Simulation summary

Formula  Case  Functional  Remark  Gibbs energy of reaction Δ_rG (25 °C, all partial pressures 1 bar) [eV]  Gibbs energy of reaction Δ_rG (400 °C, all partial pressures 1 bar) [eV]  Gibbs energy of reaction Δ_rG (900 °C, all partial pressures 1 bar) [eV]
non-crystalline HfSiO4  reaction Si-O + HCl → Si-Cl + H-O of one molecule with one Si-O bond, at one 1.65 Å bond picked as typical, with the attacked Si bonded to 4 O, and the leaving O to 1 Si and 2 Hf at angles of 95° and 127° to the bond  r2SCAN+rVV10  this method missed its lab check on reaction energies; a learned potential made the glass; other bonds change too; the search is unsure in glasses with a metal; the molecule splits at another bond first  1.66  2.27  3.04
non-crystalline TeO2  reaction Te-O + HF → Te-F + H-O of one molecule with one Te-O bond, at one 1.84 Å bond picked for a low transition state and for a low product, with the attacked Te bonded to 3 O, and the leaving O to 1 Te  r2SCAN+rVV10  this method missed its lab check on reaction energies; a learned potential made the glass; the molecule splits at another bond first; the attacked bond doesn't fully break  -0.69  -0.14  0.56
non-crystalline SiOCN with 11 atom % H (represented by Si40O40N18C10H14)  reaction Si-O + HCl → Si-Cl + H-O of one molecule with one Si-O bond, at one 1.62 Å bond picked as typical, with the attacked Si bonded to 3 O and 1 N, and the leaving O to 2 Si at an angle of 120° to the bond  r2SCAN+rVV10  this method missed its lab check on reaction energies; the glass is a bond-switching model; the attacked bond doesn't fully break  2.02  2.61  3.37
non-crystalline MgSiO3  reaction Mg-O + NH3 → Mg-NH2 + H-O of one molecule with one Mg-O bond, at one 1.88 Å bond picked for a low product, with the attacked Mg bonded to 4 O, and the leaving O to 1 Si and 2 Mg at angles of 118° and 119° to the bond  r2SCAN+rVV10  this method missed its lab check on reaction energies; a learned potential made the glass; other bonds change too; the search is unsure in glasses with a metal; the attacked bond doesn't fully break  -0.05  0.54  1.27